Simulation summary

r2SCAN+rVV10 run on rhombohedral aluminum rhodium sulfide (AlRhS3) in R-3 finished: density = 4.38 g/cm³, cohesive energy = 4.61 eV/atom
DFT (r2SCAN) run on orthorhombic lithium beryllium oxide (Li2BeO2) in Pmma finished: formation energy = -2.35 eV per atom
DFT (r2SCAN) run on rhombohedral lithium manganese phosphide (LiMnP) in R-3m, (0001) facet finished: surface energy = 0.37 J/m²
DFT (r2SCAN) run on CaMnHf2Se6 in R-3m (remark: the magnetic order is undecided) finished: magnetic moment = 0.00 μB per atom
DFT (r2SCAN) run on tetragonal intermetallic IrAg in P4/nmm finished: density = 16.00 g/cm³, energy above competing phases = 37 meV/atom, cohesive energy = 4.96 eV/atom, states at Fermi level = 0.58 per eV per atom
r2SCAN+U run on monoclinic holmium chromium oxide (HoCr2O5) in P21/c finished: energy above competing phases = 18 meV/atom
DFT (r2SCAN) run on cubic intermetallic Ti8Tc3Ni5 in Pm-3m, (110) facet finished: surface energy = 2.16 J/m²
DFT (r2SCAN) run on Li3Nb3Mo4B20 in Imm2 finished: shear modulus = 236 GPa, Young's modulus = 546 GPa
r2SCAN+U run on monoclinic yttrium iron molybdenum oxide (Y2FeMoO6) in P21/c finished: density = 5.97 g/cm³, energy above competing phases = 2 meV/atom
DFT (r2SCAN) run on orthorhombic KAg(NO3)F in P212121, (011) facet finished: ionization energy = 5.18 eV
r2SCAN+U run on monoclinic CeMnCl3F3 in Cc finished: volume = 22.5 Å³ per atom
the RPA on formation and cohesion (on r2SCAN's orbitals) run on cubic calcium cadmium selenide (Ca3CdSe4) in Pm-3m finished: formation energy by the RPA = -1.85 eV per atom, cohesive energy by the RPA = 3.75 eV per atom
AFQMC on cohesion (against r2SCAN) run on MgInGaO4 in R3m finished: correction by AFQMC to the cohesive energy = 0.00 eV per atom
the RPA on formation and cohesion (on r2SCAN's orbitals) run on hexagonal YZrO2N in P63cm (remark: from hcp Zr) finished: formation energy by the RPA = -3.11 eV per atom
DFT (r2SCAN) run on orthorhombic intermetallic YPaOs in Pnma finished: volume = 23.6 Å³ per atom
diffusion Monte Carlo on cohesion (with LDA's fixed nodes, against r2SCAN) run on orthorhombic Cs2SiSb2 in Ibam finished: correction by diffusion Monte Carlo to the cohesive energy = 0.03 eV per atom
r2SCAN+rVV10 run on triclinic Ag4(S2O7)(SO4) in P1 finished: magnetic moment = 0.00 μB per atom
r2SCAN+U run on rhombohedral copper gallium chromium oxide (Cu7GaCr6O14) in R-3 finished: density = 5.69 g/cm³, energy above competing phases = 1 meV/atom
r2SCAN+rVV10 run on monoclinic RuPSe in P21/c finished: formation energy = -0.56 eV per atom
DFT (r2SCAN) run on orthorhombic Ge2MoO7 in I212121 finished: density = 3.83 g/cm³, energy above competing phases = 100 meV/atom, cohesive energy = 5.15 eV/atom
DFT (r2SCAN) run on tetragonal titanium vanadium nitride (TiVN2) in I41/amd finished: density = 5.67 g/cm³, energy above competing phases = 27 meV/atom, cohesive energy = 6.36 eV/atom, states at Fermi level = 0.18 per eV per atom
DFT (r2SCAN) run on Cu2Ga2O5 in P-1 finished: volume = 10.4 Å³ per atom
DFT (r2SCAN) run on triclinic intermetallic Ba3V4Ag3 in P-1 finished: magnetic moment = 0.00 μB per atom
DFT (r2SCAN) run on orthorhombic intermetallic CsHgBi in Cmcm, (100) facet finished: surface energy = 0.12 J/m²
r2SCAN+U+rVV10 run on Bi2Co2O5 in Pccn finished: calculated band gap = 1.95 eV
DFT (r2SCAN) run on GdCu3O3 in Pnna finished: density = 6.79 g/cm³, energy above competing phases = 30 meV/atom, cohesive energy = 5.09 eV/atom
DFT (r2SCAN) run on cubic sodium magnesium iridium hydride (NaMgIrH6) in F-43m finished: density = 5.17 g/cm³, energy above competing phases = 22 meV/atom, cohesive energy = 3.11 eV/atom
DFT (r2SCAN) run on orthorhombic zinc beryllium nitride (ZnBe5N4) in Pmmn finished: formation energy = -0.81 eV per atom
r2SCAN+rVV10 run on monoclinic indium bismuth selenide (In5BiSe) in C2/m finished: formation energy = -0.15 eV per atom
DFT (r2SCAN) run on orthorhombic intermetallic BaWCu2 in Pmma finished: density = 8.13 g/cm³, energy above competing phases = 80 meV/atom, cohesive energy = 4.39 eV/atom, states at Fermi level = 0.48 per eV per atom
DFT (r2SCAN) run on tetragonal manganese cobalt germanide (Mn4Co4Ge7) in I4/mmm finished: calculated band gap = 0.00 eV
r2SCAN+rVV10 run on triclinic molybdenum manganese arsenide (MoMn3As3) in P-1 (remark: the magnetic order is undecided) finished: magnetic moment = 0.00 μB per atom